Formula, Space group, Case, Method, Remark, Specific surface energy [J/m²]
Sc3RuAl3Sn2, "P-62m, no. 189", "(10-10) facet, 12.0 Å film", PBEsol, -, 1.3
Au5Ag6Zn, "Immm, no. 71", "(001) facet, 6.0 Å film", HSE06, doubtful: it includes the strain energy of another functional's geometry, 0.9
BaPt, "P63/mmc, no. 194", "(11-20) facet, 10.0 Å film", SCAN+rVV10, -, 0.8
beta-Po, -, "(10-10) facet, 6.9 Å film", PBEsol, -, 0.3
Mg6RhAg, "I4/mmm, no. 139", "(100) facet, 11.4 Å film", HSE06, doubtful: it includes the strain energy of another functional's geometry, 0.9
ThCr2Si2-type BaRu2As2, -, "(101) facet, 7.8 Å film", r2SCAN, -, 1.3
BaPtGa, "P4/nmm, no. 129", "(100) facet, 11.6 Å film", HSE12s, doubtful: it includes the strain energy of another functional's geometry, 0.7
TiMoSi4, C2/m, "(001) surface, 21.2 Å film", HSE06, doubtful: it includes the strain energy of another functional's geometry, 1.4
Zr2Ni2In, "Cmmm, no. 65", "(100) facet, 7.8 Å film", r2SCAN, -, 2.0
Sc2InN, "Cmcm, no. 63", "(001) facet, 4.5 Å film", r2SCAN, -, 1.1
ThIrSi3, I4mm, "(100) surface, 6.4 Å film", HSE06, doubtful: it includes the strain energy of another functional's geometry, 1.5
Sr2Ga3, "Fdd2, no. 43", "(100) facet, 13.0 Å film", PBEsol, -, 0.8
Ag5Cu4, "Fmm2, no. 42", "(010) facet, 5.9 Å film", r²SCAN+SOC, doubtful: it includes the strain energy of another functional's geometry, 1.1
BaMgAsH, "P4/nmm, no. 129", "(100) facet, 11.0 Å film", r2SCAN, -, 0.8
Pt2Ag, P21/m, "(100) surface, 8.1 Å film", PBEsol, -, 1.6
Zr6Mn7, "R-3m, no. 166", "(10-11) facet, 12.5 Å film", MACE-MPA-0 (machine-learned potential), -, 1.9